Computed values

Q: What does LDA give for NaICl2 (R-3m)?
A: The directional harmonic mean hole mass ⟨1/m_h*⟩⁻¹ is 1.308 mₑ.

Q: What does r2SCAN give for CdHg2Zn2S5 (Imm2) (-0.75% biaxial strain in the (010) plane)?
A: The directional harmonic mean hole mass ⟨1/m_h*⟩⁻¹ is 0.327 mₑ, the total energy per atom referenced to zero strain is 0.869 meV atom⁻¹ and the average in-plane stress (tensile positive) is -0.724 GPa.

Q: What does MS2 give for manganese bromide (C2/m) (-0.8% biaxial strain in the (001) plane) (remark: doubtful)?
A: The directional harmonic mean hole mass ⟨1/m_h*⟩⁻¹ is 1.398 mₑ.

Q: What does PBEsol give for InAlO3 (P63/mmc) (-1.5% biaxial strain in the (0001) plane)?
A: The directional harmonic mean hole mass ⟨1/m_h*⟩⁻¹ is 1.549 mₑ, the total energy per atom referenced to zero strain is 5.735 meV atom⁻¹ and the average in-plane stress (tensile positive) is -5.533 GPa.

Task: estimate the PBEsol result for Ga3AlN4 (Cm).
Answer: directional harmonic mean hole mass ⟨1/m_h*⟩⁻¹ 0.493 mₑ

Q: What does PBEsol give for HfTi2SiO8 (Pm) (-1.5% uniaxial strain along [010])?
A: The directional harmonic mean hole mass ⟨1/m_h*⟩⁻¹ is 1.959 mₑ, the total energy per atom referenced to zero strain is 2.871 meV atom⁻¹ and the uniaxial stress (+ tensile, − compressive) is -5.856 GPa.

Task: estimate the SCAN result for CdPbSTe (R3m).
Answer: directional harmonic mean hole mass ⟨1/m_h*⟩⁻¹ 0.441 mₑ

Q: What does PW91 give for BaPbZr2O6 (Pmm2) (+3% biaxial strain in the (001) plane) (remark: doubtful)?
A: The directional harmonic mean hole mass ⟨1/m_h*⟩⁻¹ is 1.624 mₑ.

Q: What does AM05 give for SiO2 (C2/c) (+0.8% biaxial strain in the (010) plane) (remark: doubtful)?
A: The directional harmonic mean hole mass ⟨1/m_h*⟩⁻¹ is 2.012 mₑ.

Task: estimate the PBE result for RbSnBr2I (P4/mmm).
Answer: directional harmonic mean hole mass ⟨1/m_h*⟩⁻¹ 0.050 mₑ

Task: estimate the LDA result for LaAlSe3 (P63/mmc) (remark: doubtful: the gap is so narrow that the bands may be inverted).
Answer: directional harmonic mean hole mass ⟨1/m_h*⟩⁻¹ 0.427 mₑ

Task: estimate the TPSS result for GeSi6 (R3m).
Answer: directional harmonic mean hole mass ⟨1/m_h*⟩⁻¹ 0.223 mₑ

Q: What does PBEsol give for HfZrS4 (P2/m) (+2% biaxial strain in the (100) plane, other dimensions held)?
A: The directional harmonic mean hole mass ⟨1/m_h*⟩⁻¹ is 0.691 mₑ.

Q: What does AM05 give for cesium lead triiodide (I4/mcm) (+2.4% uniaxial strain along [100])?
A: The directional harmonic mean hole mass ⟨1/m_h*⟩⁻¹ is 0.225 mₑ, the total energy per atom referenced to zero strain is 0.842 meV atom⁻¹ and the uniaxial stress (+ tensile, − compressive) is 0.232 GPa.

Task: estimate the mBJ result for B3N2P (Imm2) (+1.6% uniaxial strain along [100]) (remark: doubtful).
Answer: directional harmonic mean hole mass ⟨1/m_h*⟩⁻¹ 0.459 mₑ

Task: estimate the r2SCAN result for HfGe2SiO8 (Pm) (on the lattice of HfTi2SiO8).
Answer: directional harmonic mean hole mass ⟨1/m_h*⟩⁻¹ 1.623 mₑ